- Si dangling bond (backed by three C) with the Si replaced by N, near the interface of SiO₂ on 4H-SiC(112̄0), d = 0.8 Å into 4H-SiC from interface 2: HSE06 hybrid DFT (remark: one site in one model; not checked against measurements) passivation reaction energy (negative if exothermic) exchanging atoms with N2 molecules and Si (Fermi level at mid-gap of 4H-SiC) 2.36 eV